| formula | symmetry | system | method | result |
|---|---|---|---|---|
| Cu2FeSiSe4 | I-42m | (001) surface, ending in half a plane of Cu over 2 Se, from the bulk band edges | r2SCAN | IP 4.93 eV |
| LaAlGe | I41md | (101) surface, ending in La over Al and, on the other side, ending in La over Ge | r2SCAN | average surface energy 1.11 J/m2; isotropic part of the mean tensile surface stress 0.8 N/m |